First-principles data

MACE-MPA-0 (machine-learned potential) predicts that Sr₂Pd₃CuBi₄ in P4̄m2 (uniaxial [100] strain of -2.4%) has a strain energy per atom of 2.071 meV atom⁻¹ and an applied uniaxial stress (σ > 0 for tension) of -1.041 GPa.
SevenNet-l3i5 (machine-learned potential) predicts that V11Mo in Immm (+1.5% uniaxial strain along [010]) has a strain energy per atom of 1.443 meV atom⁻¹ and an applied uniaxial stress (σ > 0 for tension) of 2.232 GPa.